Computed values

Crystal	Space group	System	Functional	Remark	Result
Zr3PtPdNiCd3	P-62m	-	GGA-PBEsol	-	mean atomic volume 18.1 Å^3/atom
Zr4S2Se5Te	P3m1	-	r2SCAN+D3(BJ)	-	lattice parameter along the a axis 3.776 Å; c-axis length 24.71 Å; density ρ 5.180 g/cc; mean nearest-neighbour distance 2.664 Å
Rh2FeSe6	C2/m	-	optPBE-vdW	doubtful: it includes the strain energy of another functional's geometry	formation enthalpy -0.35 eV/atom
Al2RuTi	F-43m	+2.25% biaxial strain in the (111) plane, other dimensions held	HSE06	-	computed minimum direct energy gap 0.771 eV; hole effective mass (harmonic mean over directions) 0.519 m0; strain-induced change in total energy 17.44 meV per atom; average in-plane normal stress (+ tensile, − compressive) 8.896 GPa
PdCo2CrN	P4/mmm	+2.4% uniaxial strain along [001]	GGA-PBEsol	-	magnetic moment per atom 0.87 μB per atom
TiNi6P	P4/mmm	-	r²SCAN	-	mean atomic volume 10.9 Å^3/atom
LiCa2RuO6	I4/m	-	GGA-PBEsol	-	N(E) within ~0.2 eV of EF 0.450 states/eV per atom; degree of spin polarisation around EF 41.54 %; largest local spin magnetic moment μ_spin 0.380 μB
Al2Cd2MgCa	P-3m1	on the lattice of CaMgZn2Al2	r²SCAN	-	mean nearest-neighbour distance 2.724 Å; average of the 3 shortest interatomic distances from the Cd site 2.545 Å
CoAu5	P4/mmm	-	OFR2	-	N(E) within ~0.2 eV of EF 0.402 states/eV per atom; degree of spin polarisation around EF -37.94 %; largest local spin magnetic moment μ_spin 1.895 μB
Ti2Se3	R-3m	+1% uniaxial strain along [11-20]	LDA	-	N(E) within ~0.2 eV of EF 0.904 states/eV per atom
AlS	I4/mmm	-	PET-OMat-S (machine-learned potential)	-	mean atomic volume 17.5 Å^3/atom
ZnCd2S3	Cc	-	GGA-PBEsol	-	bulk elastic modulus 67 GPa